bare Pt(111) versus amorphous SiO2 with 4.1 OH per nm², initial uptake of HfCl4 after the inhibitor acetylacetone (enol) (100 Pa; a full layer wherever it stays), precursor at 10 Pa | transition-state theory on r2SCAN+rVV10 (no better than guessing on published processes) (remark: this method missed its lab check on sticking probabilities; first steps on ideal surfaces, not a film's selectivity; one patch of a glass that a learned potential made; the slab has a lower form; this approach missed its lab check on selectivity) | log10 of the ratio of the uptake rate on Pt(111) to that on SiO<sub>2</sub> at 150 °C -0.2 | log10 of the ratio of the uptake rate on Pt(111) to that on SiO<sub>2</sub> at 250 °C -0.7 | log10 of the ratio of the uptake rate on Pt(111) to that on SiO<sub>2</sub> at 350 °C -1.2